crystal; space group; system; theory; remark; surface energy γ [J m⁻²]
B2 Co2 La1; I4/mmm, No. 139; (100) surface, 7.1 Å film; PET-OMAD-S (machine-learned potential); -; 2.09
Zn2SeS; Pmn21; (100) surface, 5.8 Å film; PBEsol; -; 0.44
AuCuGe2; P-3m1; (10-10) surface, 3.4 Å film; PET-OMAD-S (machine-learned potential); -; 0.68
rock salt NaF; -; (001) surface, 13.9 Å film; PET-MAD-S 1.6+D3(BJ) (machine-learned potential); -; 0.54
Hf1 N1 Ti1; Cmmm, No. 65; (100) surface, 7.0 Å film; MACE-MPA-0 (machine-learned potential); -; 1.89
AlB2-type TiB2; P6/mmm; (11-20) surface, 10.6 Å film; SevenNet-0 (machine-learned potential); -; 3.30
Ti2CrN3; Immm; (010) surface, 6.3 Å film; PBEsol; doubtful: it includes the strain energy of another functional's geometry; 1.40
Ag1 Au3; C2/m, No. 12; (010) surface, 7.2 Å film; PBEsol; -; 1.23
Sr2F3Cl; R3m; (11-20) surface, 4.2 Å film; PBE; -; 0.37
Ag1 Cu2 Sn1; Cmcm, No. 63; (001) surface, 8.8 Å film; LDA; doubtful: it includes the strain energy of another functional's geometry; 1.09
ordered Cd0.5Mg0.5Te; P3m1, No. 156; (11-20) surface, 9.1 Å film; PET-MAD-S 1.6 (machine-learned potential); -; 0.30
Cu2O; Pn-3m; (111) surface, 4.9 Å film; WC; doubtful: it includes the strain energy of another functional's geometry; 1.30
Al1 La1 O3; I4/mcm, No. 140; (100) surface, 8.1 Å film; PBEsol+D3; doubtful: it includes the strain energy of another functional's geometry; 1.92
NaCl-type SnSb; -; (110) surface, 8.6 Å film; MACE-MPA-0 (machine-learned potential); -; 0.25
Heusler TiFe2Sn; Fm-3m; (110) surface, 6.3 Å film; r²SCAN; doubtful; 2.40
VPtNi; Imm2; (110) surface, 10.8 Å film; PET-OMat-S (machine-learned potential); -; 2.05